1. RuCo (space group P2/m): MACE-MPA-0 (machine-learned potential) volume 12.5 Å³/atom
2. wurtzite beryllium telluride (space group P63mc), (11-20) surface, 16.0-Å-thick slab: r²SCAN ionization potential 5.47 eV
3. In3Te4 (space group Fd-3m), neutral indium monovacancy (4-fold site), 28 atoms/cell: r²SCAN mean outward shift of the defect site's first shell of neighbours -0.063 Å, largest shift of a host atom 0.218 Å
4. 2H-tungsten disulphide (space group P63/mmc): rev-vdW-DF2 calculated band gap 0.97 eV [expt.: band gap = 1.35 eV (2H, single crystal, 300 K, indirect, optical absorption)]